Calculated properties

[r2SCAN with a full core hole] low-density non-crystalline InGaZnO4 (mass density 5.53 g/cm³), O atom (neighbours Zn at 1.86 Å (which has 3 O), In at 2.03 Å (4 O), In at 2.19 Å (6 O); 2.82 Å from the defect) at an O vacancy (charge +2; the missing O was bonded to 2 In and 1 Ga; nearest metals In at 2.4 Å, In at 2.5 Å, Ga at 2.9 Å, Ga at 3.0 Å and Zn at 3.1 Å), spectral broadening 1 eV, measured ZnO peak used as the energy calibration standard (remark: not checked against measurements; a learned potential made the glass): O K-edge XANES peak height (absolute cross section, peak 1 of 3) = 0.41 Mb, σ_abs at O K-edge peak 2 of 3 = 0.91 Mb, O K-edge absorption cross section at the 3rd of 3 peaks = 0.43 Mb
[LAK with a full core hole on r2SCAN geometries] amorphous multicomponent oxide with In, Ga and Zn cations in a mole ratio of 1:3:2, mean spectrum of 32 random O atoms, no defects present, broadening width 1 eV, energy scale anchored to the peak measured in ZnO (remark: not checked against measurements; a learned potential made the glass): O K-edge peak absorption cross section (single peak) = 0.98 Mb
[r2SCAN with half a core hole] amorphous multicomponent oxide with In, Ga and Zn cations in a mole ratio of 2:1:2, O atom (neighbours Ga at 1.85 Å (which has 4 O), Zn at 1.99 Å (5 O), In at 2.19 Å (6 O)), melt-quench model no. 3, without defects, 1 eV smearing, energy calibration from the experimental ZnO peak position (remark: not checked against measurements; a learned potential made the glass): O K-edge XANES peak height (absolute cross section, peak 1 of 2) = 1.35 Mb, σ_abs at O K-edge peak 2 of 2 = 0.47 Mb